Calculated properties

rhombohedral Li2 Nb1 O6 Ta1 (#148) was studied in DFT (PBEsol), where its elastic constant C13 equals 104.9 GPa, its elastic constant C33 equals 285.3 GPa, its elastic constant C44 equals 111.3 GPa, its Poisson's ratio (Hill average) equals 0.227, its longitudinal speed of sound in a polycrystal equals 6.833 km/s and its transverse speed of sound in a polycrystal equals 4.062 km/s. trigonal Re1 S3 Se1 Ti1 (#156) was studied in PBE+D3(BJ), where its density of states within about 0.2 eV of the Fermi level equals 0.641 states/eV per atom. hexagonal Hf1 Mo1 N2 (#187) was studied in DFT (r2SCAN) (remark: without LO-TO splitting), where its top optical phonon equals 487 cm⁻¹. tetragonal Ag4 O4 V1 (#82) (+1% biaxial strain parallel to (100)) was studied in PET-OMat-S (machine-learned potential), where its energy relative to the unstrained cell equals 0.829 meV/atom and its mean in-plane stress, positive in tension equals 0.832 GPa. Within PET-OMat-S (machine-learned potential), monoclinic Al1 Ga3 N6 Sc2 (#10) is found to have a volume of 10 Å³ per atom. monoclinic F9 Pb1 Tl1 V2 (#15) was studied in DFT (r2SCAN), where its net moment equals 0.0 μB per atom. Within DFT (PBEsol), orthorhombic Fe3 Mn1 Pd2 Pt2 (#47) (uniaxially strained by -1.2% along [100]) is found to have a lattice constant a of 3.607 Å, a lattice constant b of 3.894 Å, a lattice constant c of 7.678 Å, a density of 12.71 g/cm³, a mean distance to the nearest neighbour of 2.603 Å and a shortest distance from Mn to its first shell of neighbours of 2.570 Å. sarcopside-type Ni₃P₂O₈ was studied in LDA+U, where its largest spin moment on one atom equals 1.726 μB.